{"formula": "SiF₂CH₃ adsorbed on C49 TiSi₂(021) with Si termination (a < c < b setting)", "xc": "rev-vdW-DF2", "shortest bond between an Si atom of the adsorbate and an Si atom of the surface [Å]": 2.34, "intramolecular C–H bond length of the adsorbed species [Å]": 1.10, "intramolecular C–Si bond length of the adsorbed species [Å]": 1.85, "maximum Si-F bond length within the adsorbate [Å]": 1.63}
{"formula": "reactant-side complex (gas-phase addition, MoO₂Cl₂ + NH₃ → Mo(NH₂O)(OH)Cl₂)", "case": "in the singlet electronic state", "xc": "ωB97X-D3(BJ)", "entropy relative to the separated reactants at 298 K and 1 bar [J/(mol K)]": -143.6, "Mo–N bond length (additional bond between the reactants) [Å]": 2.29, "order of the additional molybdenum-nitrogen bond between the two reacting species from Mayer analysis": 0.44, "net Hirshfeld charge on the first reactant moiety [e]": -0.27}
{"formula": "surface-bound CCN on IrSi (011) in the b < a < c axis setting, Si-terminated", "xc": "r2SCAN+rVV10//rev-vdW-DF2", "remark": "the same calculation in rev-vdW-DF2 missed its lab check", "formation energy E_f with respect to gaseous CH₄, NH₃ and H₂ [eV]": 4.94}
{"formula": "H₂O on an otherwise clean Pt(111) surface", "case": "molecularly adsorbed at 0.94 per nm²", "xc": "r2SCAN+rVV10", "deformation energy of the surface [eV]": 0.02, "E(adsorbate in adsorbed geometry) − E(relaxed free adsorbate) [eV]": 0.00, "interaction energy (E_int) of the distorted fragments, adsorbate and surface [eV]": -0.53, "nonlocal dispersion contribution to the adsorption energy [eV]": -0.15, "change in vibrational zero-point energy (ZPE) due to adsorption [eV]": 0.07, "top harmonic vibrational wavenumber of the adsorbate [cm^-1]": 3773}